Calculated properties

| crystal | system | functional | remark | mean cation Bader charge in cation plane 13 [e] | mean cation Bader charge in cation plane 14 [e] | mean cation Bader charge in cation plane 15 [e] | mean cation Bader charge in cation plane 16 [e] | mean cation Bader charge in cation plane 17 [e] |
|---|---|---|---|---|---|---|---|---|
| tetragonal P4mm BaTiO₃ (001) grown on a SrO-terminated SrRuO₃(001) bottom electrode and capped with a Pt(001) top electrode, in short circuit | film of 17 cation planes, TiO₂-terminated on both sides, cubic SrRuO₃ perovskite and fcc platinum adopting the film's in-plane lattice, abrupt single-domain model, polarized away from the top interface, planes counted from the interface P points away from | r2SCAN+rVV10 | not checked against measurements | 2.29 | 1.56 | 2.29 | 1.56 | 2.28 |
| tetragonal PbTiO₃(001) film (space group P4mm) between two short-circuited SrO-terminated SrRuO₃(001) electrodes | 17 cation planes thick, ending in TiO2, cubic perovskite SrRuO3 strained to fit the film, abrupt single-domain model, with Nb in place of all the outermost cations at its top interface, polarized away from the top interface, reached by spontaneous reversal from the opposite polarity, planes counted from the interface that the polarization points away from | r2SCAN+rVV10 | not checked against measurements | 2.29 | 1.43 | 2.28 | 1.42 | 2.26 |